| crystal | space group | functional | result |
|---|---|---|---|
| RbLi2MnCl6 | P1, #1 | r2SCAN+U+rVV10 | spacing between the uppermost valence band and the next one of like spin 0.36 eV; splitting between the highest spin-up and highest spin-down valence states 0.43 eV |
| monoclinic trirutile CrTa2O6 | - | r2SCAN+U | spacing between the uppermost valence band and the next one of like spin 1.60 eV |
| TlYMnSe3 | Cmcm | r2SCAN+rVV10 | spacing between the uppermost valence band and the next one of like spin 0.15 eV |
| BaMn2O4(O2)2 | Fddd, #70 | r2SCAN | spacing between the uppermost valence band and the next one of like spin 0.00 eV |
| bunsenite (NiO) | - | r2SCAN+U | spacing between the uppermost valence band and the next one of like spin 0.00 eV |
| NaTl3Pu2Se6 | C2/m, #12 | r2SCAN+rVV10 | spacing between the uppermost valence band and the next one of like spin 0.07 eV |
| SrGaOsO6 | P312, #149 | r2SCAN | spacing between the uppermost valence band and the next one of like spin 1.53 eV |
| Ni3OF5 | P1, #1 | r2SCAN+U | spacing between the uppermost valence band and the next one of like spin 0.16 eV |
| CsUS3 | Pm-3m | r2SCAN+rVV10 | spacing between the uppermost valence band and the next one of like spin 0.00 eV |
| RbMn3O6 | C2/m, #12 | r2SCAN+U | spacing between the uppermost valence band and the next one of like spin 1.53 eV |
| NaBaCrCl6 | P312 | r2SCAN+U+rVV10 | spacing between the uppermost valence band and the next one of like spin 0.00 eV |
| Rb2YUTe4 | P2/m, #10 | r2SCAN+rVV10 | spacing between the uppermost valence band and the next one of like spin 0.04 eV |
| monoclinic double perovskite Sr2NiTeO6 | - | r2SCAN+U | spacing between the uppermost valence band and the next one of like spin 0.00 eV |
| AgCd(SO4)2 | C2/m, #12 | r2SCAN | spacing between the uppermost valence band and the next one of like spin 0.04 eV |
| Cs4FeSbCl12 | P4/mmm, #123 | r2SCAN+U+rVV10 | spacing between the uppermost valence band and the next one of like spin 0.05 eV |
| Mg14FeCrO16 | Pmmm, #47 | r2SCAN+U | spacing between the uppermost valence band and the next one of like spin 1.57 eV |
| CoSnO3 | R-3, #148 | r2SCAN+U | spacing between the uppermost valence band and the next one of like spin 0.00 eV |
| pyrite-type NiSe2 | - | r2SCAN | spacing between the uppermost valence band and the next one of like spin 0.00 eV |
| Mn3TeO6 | R-3 | r2SCAN+U | spacing between the uppermost valence band and the next one of like spin 0.01 eV |
| KMgPdCl6 | C2, #5 | r2SCAN+rVV10 | spacing between the uppermost valence band and the next one of like spin 0.89 eV |
| Na3TcBr7 | Cm, #8 | r2SCAN+rVV10 | spacing between the uppermost valence band and the next one of like spin 0.11 eV |
| Mn2GaCrO6 | P1, #1 | r2SCAN+U | spacing between the uppermost valence band and the next one of like spin 0.08 eV |
| CuNiSbS4 | Imma, #74 | r2SCAN | spacing between the uppermost valence band and the next one of like spin 0.00 eV |
| Li3CeBi2 | P-3m1, #164 | r2SCAN | spacing between the uppermost valence band and the next one of like spin 0.00 eV |